Calculated properties

[PBE] orthorhombic tridymite (silica) [C2221, No. 20]: longest O bond length in the first coordination shell = 1.637 Å
[AM05] Pb2SbNbO6 [Amm2, No. 38] (remark: doubtful): CBM effective mass = 0.56 m_0